Computed values

transition-state theory on HSE06-D3(BJ)//r2SCAN+rVV10 predicts that the reaction O-Sb(NMe2)2* + H2O + H2O → O-Sb(NMe2)(OH)* + HNMe2 + H2O (co-reactant's ligand exchange; following O-H* + Sb(NMe2)3 → O-Sb(NMe2)2* + HNMe2; the grafted Sb is bonded to one O of the surface) on SiO<sub>2</sub>(101) surface (α-cristobalite) bearing 4.9 OH/nm² as single silanols (1.63 nm² cell) (remark: r2SCAN+rVV10 missed its lab check on barriers; the products lie above the transition state) has a log10 of the rate constant in s⁻¹ from the adsorbed state at 100 °C of 5.5, a log10 of the rate constant in s⁻¹ from the adsorbed state at 200 °C of 6.7, a log10 of the rate constant in s⁻¹ from the adsorbed state at 300 °C of 7.5 and a log10 of the rate constant in s⁻¹ from the adsorbed state at 400 °C of 8.1.
transition-state theory on HSE06-D3(BJ)//r2SCAN+rVV10 with a ωB97M-V cluster correction predicts that the etch step (*Ge)SiHF2 → *GeH + SiF2(g) (SiF2 leaving) on hydrogen-terminated germanium (111) with one Ge-H bond per top-layer atom (1.25 nm² cell) (remark: r2SCAN+rVV10 missed its lab check on barriers) has a barrier-crossing rate constant at 25 °C, expressed as log10(k/s⁻¹) of -28.9, a barrier-crossing rate constant at 250 °C, expressed as log10(k/s⁻¹) of -10.9 and a barrier-crossing rate constant at 600 °C, expressed as log10(k/s⁻¹) of -1.2.